We ran rev-vdW-DF2 on decomposition of SiH$_{3}$CH$_{3}$* to CH$_{3}$* + SiH$_{3}$* on t-MoSi$_{2}$(112) with Si termination and a precoverage of 16.9 F/nm² (surface cell area 1.24 nm²) (remark: this method missed its lab check on clean surfaces' barriers; the surface itself rearranges; the layer rearranges into a higher form than its reference, and a lower one may exist; the layer has a lower arrangement that the search missed; may include a further rebuilding of the surface) and found that its reverse reaction barrier with respect to separately adsorbed products is 2.41 eV.